Calculated properties

gaseous tBu-amd (name: the neutral radical of the N,N'-di-tert-butylacetamidinato ligand) was studied in binary-encounter-Bethe (BEB) theory on Hartree-Fock orbitals with an ωB97M-V threshold (remark: not checked against measurements), where its electron-impact ionization rate constant (Maxwellian EEDF, T<sub>e</sub> = 2 eV) equals 4e-16 m³/s, its electron-impact ionization rate constant (Maxwellian EEDF, T<sub>e</sub> = 3 eV) equals 3.8e-15 m³/s, its electron-impact ionization rate constant (Maxwellian EEDF, T<sub>e</sub> = 5 eV) equals 2.9e-14 m³/s and its electron-impact ionization rate constant (Maxwellian EEDF, T<sub>e</sub> = 10 eV) equals 1.7e-13 m³/s. Within binary-encounter-Bethe (BEB) theory on Hartree-Fock orbitals with an ωB97M-V threshold, gaseous Ir(MeCp)(C4H6) (name: (butadiene)(methylcyclopentadienyl)iridium) (remark: not checked against measurements; Hartree-Fock's electronic state may differ from DFT's) is found to have an electron-impact ionization rate constant (Maxwellian EEDF, T<sub>e</sub> = 2 eV) of 1.5e-15 m³/s, an electron-impact ionization rate constant (Maxwellian EEDF, T<sub>e</sub> = 3 eV) of 8.6e-15 m³/s, an electron-impact ionization rate constant (Maxwellian EEDF, T<sub>e</sub> = 5 eV) of 4.6e-14 m³/s and an electron-impact ionization rate constant (Maxwellian EEDF, T<sub>e</sub> = 10 eV) of 2.1e-13 m³/s. gaseous Hf(EtCp) (name: (ethylcyclopentadienyl)hafnium) was studied in binary-encounter-Bethe (BEB) theory on Hartree-Fock orbitals with an ωB97M-V threshold (remark: not checked against measurements; its ionization threshold is unsure; Hartree-Fock's electronic state may differ from DFT's), where its electron-impact ionization rate constant (Maxwellian EEDF, T<sub>e</sub> = 2 eV) equals 3.6e-15 m³/s, its electron-impact ionization rate constant (Maxwellian EEDF, T<sub>e</sub> = 3 eV) equals 1.5e-14 m³/s, its electron-impact ionization rate constant (Maxwellian EEDF, T<sub>e</sub> = 5 eV) equals 5.6e-14 m³/s and its electron-impact ionization rate constant (Maxwellian EEDF, T<sub>e</sub> = 10 eV) equals 2e-13 m³/s. Within binary-encounter-Bethe (BEB) theory on Hartree-Fock orbitals with an ωB97M-V threshold, gaseous RuS2 (name: ruthenium disulfide) (remark: not checked against measurements; its ionization threshold is unsure; Hartree-Fock's electronic state may differ from DFT's; a ground state's spin is unsure) is found to have an electron-impact ionization rate constant (Maxwellian EEDF, T<sub>e</sub> = 2 eV) of 5.1e-16 m³/s, an electron-impact ionization rate constant (Maxwellian EEDF, T<sub>e</sub> = 3 eV) of 3.7e-15 m³/s, an electron-impact ionization rate constant (Maxwellian EEDF, T<sub>e</sub> = 5 eV) of 2.1e-14 m³/s and an electron-impact ionization rate constant (Maxwellian EEDF, T<sub>e</sub> = 10 eV) of 9.4e-14 m³/s. gaseous IrCp(OH2) (name: aqua(cyclopentadienyl)iridium) was studied in binary-encounter-Bethe (BEB) theory on Hartree-Fock orbitals with an ωB97M-V threshold (remark: not checked against measurements; Hartree-Fock's electronic state may differ from DFT's; a ground state's spin is unsure), where its electron-impact ionization rate constant (Maxwellian EEDF, T<sub>e</sub> = 2 eV) equals 2.7e-15 m³/s, its electron-impact ionization rate constant (Maxwellian EEDF, T<sub>e</sub> = 3 eV) equals 1.2e-14 m³/s, its electron-impact ionization rate constant (Maxwellian EEDF, T<sub>e</sub> = 5 eV) equals 4.8e-14 m³/s and its electron-impact ionization rate constant (Maxwellian EEDF, T<sub>e</sub> = 10 eV) equals 1.8e-13 m³/s. Within binary-encounter-Bethe (BEB) theory on Hartree-Fock orbitals with an ωB97M-V threshold, gaseous OsO2 (name: osmium dioxide) (remark: not checked against measurements; Hartree-Fock's electronic state may differ from DFT's) is found to have an electron-impact ionization rate constant (Maxwellian EEDF, T<sub>e</sub> = 2 eV) of 8.8e-17 m³/s, an electron-impact ionization rate constant (Maxwellian EEDF, T<sub>e</sub> = 3 eV) of 8.8e-16 m³/s, an electron-impact ionization rate constant (Maxwellian EEDF, T<sub>e</sub> = 5 eV) of 6.8e-15 m³/s and an electron-impact ionization rate constant (Maxwellian EEDF, T<sub>e</sub> = 10 eV) of 4e-14 m³/s. Within binary-encounter-Bethe (BEB) theory on Hartree-Fock orbitals with an ωB97M-V threshold, gaseous NiF2 (name: nickel difluoride) (remark: not checked against measurements; Hartree-Fock's electronic state may differ from DFT's) is found to have an electron-impact ionization rate constant (Maxwellian EEDF, T<sub>e</sub> = 2 eV) of 1.2e-17 m³/s, an electron-impact ionization rate constant (Maxwellian EEDF, T<sub>e</sub> = 3 eV) of 2e-16 m³/s, an electron-impact ionization rate constant (Maxwellian EEDF, T<sub>e</sub> = 5 eV) of 2.3e-15 m³/s and an electron-impact ionization rate constant (Maxwellian EEDF, T<sub>e</sub> = 10 eV) of 1.8e-14 m³/s. gaseous SnF4(AsH3) (name: (arsine)tetrafluorotin) was studied in binary-encounter-Bethe (BEB) theory on Hartree-Fock orbitals with an ωB97M-V threshold (remark: not checked against measurements), where its electron-impact ionization rate constant (Maxwellian EEDF, T<sub>e</sub> = 2 eV) equals 5.6e-17 m³/s, its electron-impact ionization rate constant (Maxwellian EEDF, T<sub>e</sub> = 3 eV) equals 7e-16 m³/s, its electron-impact ionization rate constant (Maxwellian EEDF, T<sub>e</sub> = 5 eV) equals 6.9e-15 m³/s and its electron-impact ionization rate constant (Maxwellian EEDF, T<sub>e</sub> = 10 eV) equals 5e-14 m³/s. gaseous HfOF2 (name: difluorooxohafnium) was studied in binary-encounter-Bethe (BEB) theory on Hartree-Fock orbitals with an ωB97M-V threshold (remark: not checked against measurements; Hartree-Fock's electronic state may differ from DFT's), where its electron-impact ionization rate constant (Maxwellian EEDF, T<sub>e</sub> = 2 eV) equals 1e-16 m³/s, its electron-impact ionization rate constant (Maxwellian EEDF, T<sub>e</sub> = 3 eV) equals 9.6e-16 m³/s, its electron-impact ionization rate constant (Maxwellian EEDF, T<sub>e</sub> = 5 eV) equals 7e-15 m³/s and its electron-impact ionization rate constant (Maxwellian EEDF, T<sub>e</sub> = 10 eV) equals 4e-14 m³/s. gaseous SnMe(NH2)2 (name: diamido(methyl)tin) was studied in binary-encounter-Bethe (BEB) theory on Hartree-Fock orbitals with an ωB97M-V threshold (remark: not checked against measurements), where its electron-impact ionization rate constant (Maxwellian EEDF, T<sub>e</sub> = 2 eV) equals 6.6e-16 m³/s, its electron-impact ionization rate constant (Maxwellian EEDF, T<sub>e</sub> = 3 eV) equals 3.9e-15 m³/s, its electron-impact ionization rate constant (Maxwellian EEDF, T<sub>e</sub> = 5 eV) equals 2e-14 m³/s and its electron-impact ionization rate constant (Maxwellian EEDF, T<sub>e</sub> = 10 eV) equals 9.3e-14 m³/s. Within binary-encounter-Bethe (BEB) theory on Hartree-Fock orbitals with an ωB97M-V threshold, gaseous AlMe(Me-amd) (name: (N,N'-dimethylacetamidinato)(methyl)aluminium) (remark: not checked against measurements) is found to have an electron-impact ionization rate constant (Maxwellian EEDF, T<sub>e</sub> = 2 eV) of 2.1e-15 m³/s, an electron-impact ionization rate constant (Maxwellian EEDF, T<sub>e</sub> = 3 eV) of 8.7e-15 m³/s, an electron-impact ionization rate constant (Maxwellian EEDF, T<sub>e</sub> = 5 eV) of 3.7e-14 m³/s and an electron-impact ionization rate constant (Maxwellian EEDF, T<sub>e</sub> = 10 eV) of 1.6e-13 m³/s. Within binary-encounter-Bethe (BEB) theory on Hartree-Fock orbitals with an ωB97M-V threshold, gaseous GaS (name: gallium monosulfide) (remark: not checked against measurements) is found to have an electron-impact ionization rate constant (Maxwellian EEDF, T<sub>e</sub> = 2 eV) of 5.1e-16 m³/s, an electron-impact ionization rate constant (Maxwellian EEDF, T<sub>e</sub> = 3 eV) of 3.4e-15 m³/s, an electron-impact ionization rate constant (Maxwellian EEDF, T<sub>e</sub> = 5 eV) of 1.7e-14 m³/s and an electron-impact ionization rate constant (Maxwellian EEDF, T<sub>e</sub> = 10 eV) of 7.1e-14 m³/s. gaseous Ga(tBu)2 (name: bis(tert-butyl)gallium) was studied in binary-encounter-Bethe (BEB) theory on Hartree-Fock orbitals with an ωB97M-V threshold (remark: not checked against measurements), where its electron-impact ionization rate constant (Maxwellian EEDF, T<sub>e</sub> = 2 eV) equals 1.2e-15 m³/s, its electron-impact ionization rate constant (Maxwellian EEDF, T<sub>e</sub> = 3 eV) equals 6.7e-15 m³/s, its electron-impact ionization rate constant (Maxwellian EEDF, T<sub>e</sub> = 5 eV) equals 3.6e-14 m³/s and its electron-impact ionization rate constant (Maxwellian EEDF, T<sub>e</sub> = 10 eV) equals 1.7e-13 m³/s. Within binary-encounter-Bethe (BEB) theory on Hartree-Fock orbitals with an ωB97M-V threshold, gaseous SnH(OMe)2 (name: hydridodimethoxotin) (remark: not checked against measurements) is found to have an electron-impact ionization rate constant (Maxwellian EEDF, T<sub>e</sub> = 2 eV) of 3.2e-16 m³/s, an electron-impact ionization rate constant (Maxwellian EEDF, T<sub>e</sub> = 3 eV) of 2.4e-15 m³/s, an electron-impact ionization rate constant (Maxwellian EEDF, T<sub>e</sub> = 5 eV) of 1.5e-14 m³/s and an electron-impact ionization rate constant (Maxwellian EEDF, T<sub>e</sub> = 10 eV) of 8.1e-14 m³/s. gaseous GeCl(NH2) (name: amidochlorogermanium) was studied in binary-encounter-Bethe (BEB) theory on Hartree-Fock orbitals with an ωB97M-V threshold (remark: not checked against measurements), where its electron-impact ionization rate constant (Maxwellian EEDF, T<sub>e</sub> = 2 eV) equals 2.7e-16 m³/s, its electron-impact ionization rate constant (Maxwellian EEDF, T<sub>e</sub> = 3 eV) equals 2.2e-15 m³/s, its electron-impact ionization rate constant (Maxwellian EEDF, T<sub>e</sub> = 5 eV) equals 1.4e-14 m³/s and its electron-impact ionization rate constant (Maxwellian EEDF, T<sub>e</sub> = 10 eV) equals 6.9e-14 m³/s. gaseous CuCl(PF3) (name: chloro(trifluorophosphine)copper) was studied in binary-encounter-Bethe (BEB) theory on Hartree-Fock orbitals with an ωB97M-V threshold (remark: not checked against measurements; Hartree-Fock's electronic state may differ from DFT's), where its electron-impact ionization rate constant (Maxwellian EEDF, T<sub>e</sub> = 2 eV) equals 2.5e-16 m³/s, its electron-impact ionization rate constant (Maxwellian EEDF, T<sub>e</sub> = 3 eV) equals 1.9e-15 m³/s, its electron-impact ionization rate constant (Maxwellian EEDF, T<sub>e</sub> = 5 eV) equals 1.2e-14 m³/s and its electron-impact ionization rate constant (Maxwellian EEDF, T<sub>e</sub> = 10 eV) equals 6.3e-14 m³/s. gaseous TiF2(NMe2) (name: (dimethylamido)difluorotitanium) was studied in binary-encounter-Bethe (BEB) theory on Hartree-Fock orbitals with an ωB97M-V threshold (remark: not checked against measurements; Hartree-Fock's electronic state may differ from DFT's), where its electron-impact ionization rate constant (Maxwellian EEDF, T<sub>e</sub> = 2 eV) equals 3.1e-16 m³/s, its electron-impact ionization rate constant (Maxwellian EEDF, T<sub>e</sub> = 3 eV) equals 2e-15 m³/s, its electron-impact ionization rate constant (Maxwellian EEDF, T<sub>e</sub> = 5 eV) equals 1.3e-14 m³/s and its electron-impact ionization rate constant (Maxwellian EEDF, T<sub>e</sub> = 10 eV) equals 7e-14 m³/s. Within binary-encounter-Bethe (BEB) theory on Hartree-Fock orbitals with an ωB97M-V threshold, gaseous B(OMe)2 (name: dimethoxoboron) (remark: not checked against measurements) is found to have an electron-impact ionization rate constant (Maxwellian EEDF, T<sub>e</sub> = 2 eV) of 3e-16 m³/s, an electron-impact ionization rate constant (Maxwellian EEDF, T<sub>e</sub> = 3 eV) of 1.9e-15 m³/s, an electron-impact ionization rate constant (Maxwellian EEDF, T<sub>e</sub> = 5 eV) of 1.1e-14 m³/s and an electron-impact ionization rate constant (Maxwellian EEDF, T<sub>e</sub> = 10 eV) of 6.1e-14 m³/s. gaseous YCl3(OMe2) (name: trichloro(dimethyl ether)yttrium) was studied in binary-encounter-Bethe (BEB) theory on Hartree-Fock orbitals with an ωB97M-V threshold (remark: not checked against measurements; Hartree-Fock's electronic state may differ from DFT's), where its electron-impact ionization rate constant (Maxwellian EEDF, T<sub>e</sub> = 2 eV) equals 3.3e-16 m³/s, its electron-impact ionization rate constant (Maxwellian EEDF, T<sub>e</sub> = 3 eV) equals 3.3e-15 m³/s, its electron-impact ionization rate constant (Maxwellian EEDF, T<sub>e</sub> = 5 eV) equals 2.4e-14 m³/s and its electron-impact ionization rate constant (Maxwellian EEDF, T<sub>e</sub> = 10 eV) equals 1.3e-13 m³/s. gaseous GeCl (name: chlorogermylidyne radical) was studied in binary-encounter-Bethe (BEB) theory on Hartree-Fock orbitals with an ωB97M-V threshold (remark: not checked against measurements), where its electron-impact ionization rate constant (Maxwellian EEDF, T<sub>e</sub> = 2 eV) equals 6.3e-16 m³/s, its electron-impact ionization rate constant (Maxwellian EEDF, T<sub>e</sub> = 3 eV) equals 3.4e-15 m³/s, its electron-impact ionization rate constant (Maxwellian EEDF, T<sub>e</sub> = 5 eV) equals 1.6e-14 m³/s and its electron-impact ionization rate constant (Maxwellian EEDF, T<sub>e</sub> = 10 eV) equals 6.6e-14 m³/s. Within binary-encounter-Bethe (BEB) theory on Hartree-Fock orbitals with an ωB97M-V threshold, gaseous W(NH2)3 (name: triamidotungsten) (remark: not checked against measurements; Hartree-Fock's electronic state may differ from DFT's) is found to have an electron-impact ionization rate constant (Maxwellian EEDF, T<sub>e</sub> = 2 eV) of 7.5e-16 m³/s, an electron-impact ionization rate constant (Maxwellian EEDF, T<sub>e</sub> = 3 eV) of 4.6e-15 m³/s, an electron-impact ionization rate constant (Maxwellian EEDF, T<sub>e</sub> = 5 eV) of 2.4e-14 m³/s and an electron-impact ionization rate constant (Maxwellian EEDF, T<sub>e</sub> = 10 eV) of 1.1e-13 m³/s. gaseous In(NH2)3 (name: triamidoindium) was studied in binary-encounter-Bethe (BEB) theory on Hartree-Fock orbitals with an ωB97M-V threshold (remark: not checked against measurements), where its electron-impact ionization rate constant (Maxwellian EEDF, T<sub>e</sub> = 2 eV) equals 4.3e-16 m³/s, its electron-impact ionization rate constant (Maxwellian EEDF, T<sub>e</sub> = 3 eV) equals 3e-15 m³/s, its electron-impact ionization rate constant (Maxwellian EEDF, T<sub>e</sub> = 5 eV) equals 1.7e-14 m³/s and its electron-impact ionization rate constant (Maxwellian EEDF, T<sub>e</sub> = 10 eV) equals 8.3e-14 m³/s. Within binary-encounter-Bethe (BEB) theory on Hartree-Fock orbitals with an ωB97M-V threshold, gaseous SnF4(NMe3) (name: tetrafluoro(trimethylamine)tin) (remark: not checked against measurements) is found to have an electron-impact ionization rate constant (Maxwellian EEDF, T<sub>e</sub> = 2 eV) of 6.4e-17 m³/s, an electron-impact ionization rate constant (Maxwellian EEDF, T<sub>e</sub> = 3 eV) of 8.7e-16 m³/s, an electron-impact ionization rate constant (Maxwellian EEDF, T<sub>e</sub> = 5 eV) of 9.2e-15 m³/s and an electron-impact ionization rate constant (Maxwellian EEDF, T<sub>e</sub> = 10 eV) of 7e-14 m³/s. gaseous HfCl3(O2CH) (name: trichloro(formato)hafnium) was studied in binary-encounter-Bethe (BEB) theory on Hartree-Fock orbitals with an ωB97M-V threshold (remark: not checked against measurements; Hartree-Fock's electronic state may differ from DFT's), where its electron-impact ionization rate constant (Maxwellian EEDF, T<sub>e</sub> = 2 eV) equals 1.7e-16 m³/s, its electron-impact ionization rate constant (Maxwellian EEDF, T<sub>e</sub> = 3 eV) equals 2e-15 m³/s, its electron-impact ionization rate constant (Maxwellian EEDF, T<sub>e</sub> = 5 eV) equals 1.6e-14 m³/s and its electron-impact ionization rate constant (Maxwellian EEDF, T<sub>e</sub> = 10 eV) equals 9.8e-14 m³/s. gaseous PdH2 (name: palladium dihydride) was studied in binary-encounter-Bethe (BEB) theory on Hartree-Fock orbitals with an ωB97M-V threshold (remark: not checked against measurements; Hartree-Fock's electronic state may differ from DFT's; a species has a lower, rearranged form), where its electron-impact ionization rate constant (Maxwellian EEDF, T<sub>e</sub> = 2 eV) equals 1.8e-16 m³/s, its electron-impact ionization rate constant (Maxwellian EEDF, T<sub>e</sub> = 3 eV) equals 1.4e-15 m³/s, its electron-impact ionization rate constant (Maxwellian EEDF, T<sub>e</sub> = 5 eV) equals 8.8e-15 m³/s and its electron-impact ionization rate constant (Maxwellian EEDF, T<sub>e</sub> = 10 eV) equals 4.3e-14 m³/s. gaseous Ru(chd)(CO)3 (name: tricarbonyl(1,3-cyclohexadiene)ruthenium) was studied in binary-encounter-Bethe (BEB) theory on Hartree-Fock orbitals with an ωB97M-V threshold (remark: not checked against measurements; Hartree-Fock's electronic state may differ from DFT's), where its electron-impact ionization rate constant (Maxwellian EEDF, T<sub>e</sub> = 2 eV) equals 7.2e-16 m³/s, its electron-impact ionization rate constant (Maxwellian EEDF, T<sub>e</sub> = 3 eV) equals 5e-15 m³/s, its electron-impact ionization rate constant (Maxwellian EEDF, T<sub>e</sub> = 5 eV) equals 3.1e-14 m³/s and its electron-impact ionization rate constant (Maxwellian EEDF, T<sub>e</sub> = 10 eV) equals 1.6e-13 m³/s. Within binary-encounter-Bethe (BEB) theory on Hartree-Fock orbitals with an ωB97M-V threshold, gaseous Ir(thd)(CO) (name: carbonyl(2,2,6,6-tetramethyl-3,5-heptanedionato)iridium) (remark: not checked against measurements; Hartree-Fock's electronic state may differ from DFT's) is found to have an electron-impact ionization rate constant (Maxwellian EEDF, T<sub>e</sub> = 2 eV) of 1.1e-15 m³/s, an electron-impact ionization rate constant (Maxwellian EEDF, T<sub>e</sub> = 3 eV) of 7.5e-15 m³/s, an electron-impact ionization rate constant (Maxwellian EEDF, T<sub>e</sub> = 5 eV) of 4.5e-14 m³/s and an electron-impact ionization rate constant (Maxwellian EEDF, T<sub>e</sub> = 10 eV) of 2.4e-13 m³/s. Within binary-encounter-Bethe (BEB) theory on Hartree-Fock orbitals with an ωB97M-V threshold, gaseous SnMe2Br2 (name: dibromodimethyltin) (remark: not checked against measurements) is found to have an electron-impact ionization rate constant (Maxwellian EEDF, T<sub>e</sub> = 2 eV) of 4.5e-16 m³/s, an electron-impact ionization rate constant (Maxwellian EEDF, T<sub>e</sub> = 3 eV) of 3.9e-15 m³/s, an electron-impact ionization rate constant (Maxwellian EEDF, T<sub>e</sub> = 5 eV) of 2.6e-14 m³/s and an electron-impact ionization rate constant (Maxwellian EEDF, T<sub>e</sub> = 10 eV) of 1.3e-13 m³/s. gaseous SnFI2 (name: fluorodiiodotin) was studied in binary-encounter-Bethe (BEB) theory on Hartree-Fock orbitals with an ωB97M-V threshold (remark: not checked against measurements), where its electron-impact ionization rate constant (Maxwellian EEDF, T<sub>e</sub> = 2 eV) equals 6e-16 m³/s, its electron-impact ionization rate constant (Maxwellian EEDF, T<sub>e</sub> = 3 eV) equals 4.6e-15 m³/s, its electron-impact ionization rate constant (Maxwellian EEDF, T<sub>e</sub> = 5 eV) equals 2.6e-14 m³/s and its electron-impact ionization rate constant (Maxwellian EEDF, T<sub>e</sub> = 10 eV) equals 1.2e-13 m³/s. gaseous AlF3 (name: aluminium trifluoride) was studied in binary-encounter-Bethe (BEB) theory on Hartree-Fock orbitals with an ωB97M-V threshold (remark: not checked against measurements; its ionization threshold is unsure), where its electron-impact ionization rate constant (Maxwellian EEDF, T<sub>e</sub> = 2 eV) equals 6.2e-18 m³/s, its electron-impact ionization rate constant (Maxwellian EEDF, T<sub>e</sub> = 3 eV) equals 1.4e-16 m³/s, its electron-impact ionization rate constant (Maxwellian EEDF, T<sub>e</sub> = 5 eV) equals 1.9e-15 m³/s and its electron-impact ionization rate constant (Maxwellian EEDF, T<sub>e</sub> = 10 eV) equals 1.8e-14 m³/s. gaseous SiO(OH)2 (name: dihydroxooxosilicon) was studied in binary-encounter-Bethe (BEB) theory on Hartree-Fock orbitals with an ωB97M-V threshold (remark: not checked against measurements), where its electron-impact ionization rate constant (Maxwellian EEDF, T<sub>e</sub> = 2 eV) equals 9.7e-17 m³/s, its electron-impact ionization rate constant (Maxwellian EEDF, T<sub>e</sub> = 3 eV) equals 9.2e-16 m³/s, its electron-impact ionization rate constant (Maxwellian EEDF, T<sub>e</sub> = 5 eV) equals 6.9e-15 m³/s and its electron-impact ionization rate constant (Maxwellian EEDF, T<sub>e</sub> = 10 eV) equals 4.1e-14 m³/s. gaseous CCl2BrI (name: bromodichloroiodomethane) was studied in binary-encounter-Bethe (BEB) theory on Hartree-Fock orbitals with an ωB97M-V threshold (remark: not checked against measurements), where its electron-impact ionization rate constant (Maxwellian EEDF, T<sub>e</sub> = 2 eV) equals 4.8e-16 m³/s, its electron-impact ionization rate constant (Maxwellian EEDF, T<sub>e</sub> = 3 eV) equals 3.9e-15 m³/s, its electron-impact ionization rate constant (Maxwellian EEDF, T<sub>e</sub> = 5 eV) equals 2.5e-14 m³/s and its electron-impact ionization rate constant (Maxwellian EEDF, T<sub>e</sub> = 10 eV) equals 1.2e-13 m³/s.